When Th diffusion along the coincidence interface of Ir(111) with Al-terminated α-Al2O3(0001) (matched at 3:1 surface cells, rotated by 30°, Al2O3 strained by -1.1% and -1.1%) is calculated with PBEsol (remark: the same calculation in r2SCAN missed its lab check; an idealized interface; the cell's two interfaces act on each other across the thin layer), the Em of the substitutional Th–Ir vacancy pair along [-101] is 3.18 eV and the Em of the substitutional Th–Ir vacancy pair along [1-21] is 3.18 eV.